r2SCAN predicts that Ba on diamond(001) has an interface energy of 3.62 J/m².